* AgZr2Sc6, film, in (10-10) orientation,, about 15 Å thick (on the ordered crystal's own axes): HSE work function 3.68 eV
* TiZr2C3 in I4/mmm, Va_{Ti}^{0}, 30-atom cell: r²SCAN mean outward shift of the defect site's first shell of neighbours 0.190 Å, largest shift of a host atom 0.194 Å
* Ga4CuCo5 (110) in P4/mmm, 6.0 Å film: HSE12s (remark: doubtful: it includes the strain energy of another functional's geometry) surface energy 0.31 J/m²
* Y6As5Bi (010) in C2/m, 12.4 Å film: GGA-PBEsol density of states within about 0.2 eV of the Fermi level 0.194 states/eV per atom
* Ag3GeS4 in I-42m, Va_{Ge}^{0}, 32-atom cell, from the pure elements: r²SCAN formation energy 4.66 eV
* BiIn2O5 (100) in C2/c, 10.3 Å film: HSE (remark: doubtful: it includes the strain energy of another functional's geometry) surface energy 1.11 J/m²
* Rh6ZrSc5 in Cmmm: PET-OMAD-S (machine-learned potential) volume 16.4 Å³ per atom
* CaZn2Sn2 in Fmmm: rev-vdW-DF2 density of states within about 0.4 eV of the Fermi level 0.243 states/eV per atom
* ordered LaHf0.5Zr0.5Pt (001) in Ibam, 9.3 Å film: v2-sregTM work function 3.11 eV
* TaTiO4 (001) in P2/c, 7.5 Å film: optB88-vdW surface energy 1.69 J/m²
* Al3Ga2NP4 in P1: HSE density 3.325 g/cm³, mean distance to the nearest neighbour 2.145 Å, lattice constant a 5.240 Å, lattice constant b 6.402 Å, lattice constant c 6.403 Å, mean distance from Al to its nearest neighbour 1.928 Å
* TiAl3-type Pd3Ta, Lu_{Pd} (site 1 of 2), 1 in 27: HSE density of states within about 0.4 eV of the Fermi level 0.341 states/eV per atom
* Sc4C2F in R-3m: r²SCAN lattice constant a 3.317 Å, lattice constant c 33.19 Å
* Ca3AsP2 in P-62m, As_{i}^{0}, 36-atom cell, from the pure elements: r²SCAN formation energy 1.37 eV
* Zr3N2S in P63/mmc, Se substituting for S, 1 in 6: GGA-PBEsol substitution energy 0.98 eV
* ordered Cd0.5Hg0.5S0.5Se0.5 in P3m1: r²SCAN (remark: doubtful: the gap is so narrow that the bands may be inverted) hole mass (harmonic mean over directions) 0.088 m_e